Calculated properties

ordered Hf0.25Zr0.75S2 (Pmmm); GGA-PBE; density: 4.817 g/cm³; mean distance to the nearest neighbour: 2.701 Å; lattice constant a: 4.426 Å; lattice constant b: 6.245 Å; lattice constant c: 8.837 Å; mean distance from the S site to its 4 nearest neighbours: 2.707 Å
Mn6InGaC2 (P4/mmm); GGA-PBE; energy of formation: -0.10 eV per atom